{"formula": "Ge3C", "sg": "No. 164", "xc": "DFT-LDA", "DOS near EF (about ±0.4 eV) [states/eV per atom]": 0.149}
{"formula": "MAX-phase Mo2GaC", "case": "neutral Mo antisite on the Ga site, 32-atom simulation cell", "xc": "DFT-LDA", "DOS near EF (about ±0.4 eV) [states/eV per atom]": 0.635}
{"formula": "PbSiGe2", "sg": "No. 156", "case": "neutral Pb vacancy (next to 4 Ge), 32-atom simulation cell", "xc": "DFT-LDA", "DOS near EF (about ±0.4 eV) [states/eV per atom]": 0.287}
{"formula": "Cu3Au5", "sg": "I4/mmm", "case": "neutral N interstitial, 32-atom cell", "xc": "PW91", "DOS near EF (about ±0.4 eV) [states/eV per atom]": 0.296}